Calculated properties

compound	space group	case	functional	remark	result
AlIn3	P63/mmc	-	DFT-PBEsol	doubtful: the cell and its end members may not have kept one structure	mixing energy relative to Al and In in the P63/mmc structure 102.7 meV atom⁻¹
Ge4SSeTe2	R3m	external pressure of 3 GPa	MS2	-	mean atomic volume 22.2 Å³/atom
SrZrSi2O7	C2	-	DFT-PBEsol	without LO-TO splitting	ω_max(Γ) 954 cm^-1
NaCaLaF6	P3	-3% biaxial strain in the (0001) plane, other dimensions held	DFT (LDA)	-	strain energy Es 16.17 meV atom⁻¹; average in-plane stress (tensile positive) -6.680 GPa
ordered InSb0.25P0.75	P-43m	-	DFT-r2SCAN	-	mh* (harmonic average over directions) 0.091 m0; highest Γ-point phonon frequency of the simulation cell 300.0 cm^-1; ΔH_mix relative to InP (F-43m) and InSb (F-43m) 44.90 meV atom⁻¹
K2TlPO4	Imm2	-	r2SCAN+D3(BJ)-ATM	-	static dielectric constant ε0 16.6
CoNiP	P4/nmm	-	r2SCAN+rVV10	-	mean atomic volume 10.9 Å³/atom
layered LiCoO2	R-3m	+2.4% uniaxial strain along [1-100]	SCAN+rVV10	-	strain energy Es 5.076 meV atom⁻¹; uniaxial stress (tension positive) 8.995 GPa
ZrCoBi	F-43m	+2% uniaxial strain along [110]	DSH+SOC	-	calculated direct gap Eg,dir 1.366 eV
AgCuBr6	R-3	-	DFT-PBEsol	-	formation energy from the elements -0.23 eV/atom
InAlPAs	P3m1	-	DFT-r2SCAN	without LO-TO splitting	ω_max(Γ) 431 cm^-1
CaAuZn2Si	I4mm	under uniaxial strain of -3.6% in the [100] direction, other dimensions fixed	WC	-	density of states within about 0.2 eV of the Fermi energy 0.326 states/eV per atom
IrPt2Fe	Pmmm	-	DFT-r2SCAN	not the ground state	calculated E_gap 0.00 eV
NaScCdH6	P-6	-	DFT-HSE06	without LO-TO splitting	ω_max(Γ) 1394 cm^-1
Al2CTe	P-4m2	-	RPA@r2SCAN	-	formation energy from the elements -0.22 eV/atom
Bi2S2Te	C2/m	ε_[100] = -1.5%, uniaxial	rev-vdW-DF2	without LO-TO splitting	ω_max(Γ) 235 cm^-1